Calculated properties

When C₄H₉PO₄Te [#7] is calculated with r²SCAN+rVV10, the volume is 11.7 Å³/atom.
We ran r²SCAN+rVV10 on BF₂ [#136] (remark: doubtful: two programs disagree under rev-vdW-DF2) and found that its density of states within about 0.2 eV of the Fermi level is 0.531 states/eV per atom.
We ran DFT-PBEsol on UNi4In [F-43m] (+1% uniaxial strain along [110]) and found that its net magnetic moment is 0.04 μB/atom.
When CTl₄Cl₆O [#160] is calculated with GLLB-SC (remark: doubtful), the mean electron effective mass is 1.21 m_e.
When SiGe [#95] is calculated with Tersoff (force field), the volume is 21.3 Å³/atom.
When ZnCa₂O₃ [#164] is calculated with DFT-HSE06, the calculated smallest direct gap is 4.836 eV and the hole mass (harmonic mean over directions) is 0.911 m_e.
We ran DFT (LDA) on Cu₂CaAs₂ [#129] and found that its reflectance at 589 nm is 43.01 %, its refractive index at 589 nm is 3.479, its refractive index at 193 nm is 1.759 and its extinction coefficient at 193 nm is 2.174.
We ran DFT-r2SCAN on Al₂Mn [#123] (spins parallel) (remark: doubtful) and found that its net magnetic moment is 0.62 μB/atom.
When Ga₂Sr₃As₄ [#12] (+1% uniaxial strain along [010]) is calculated with PET-OMAD-S (machine-learned potential), the volume is 25.7 Å³/atom.
When CuCaCl₄ [#140] is calculated with DFT-PBEsol, the spin polarisation near the Fermi level is -7.93 % and the largest spin moment on one atom is 0.419 μB.
When Pb₂MnPtO₆ [#148] is calculated with DFT-PBEsol, the calculated band gap is 0.00 eV.
When ZnCoRhTa [#119] is calculated with SevenNet-0 (machine-learned potential), the shear modulus (Hill average) is 28.50 GPa, the Young's modulus (Hill average) is 81.41 GPa, the elastic constant C11 is 222.4 GPa, the elastic constant C12 is 161.0 GPa, the elastic constant C13 is 179.8 GPa and the elastic constant C33 is 215.2 GPa.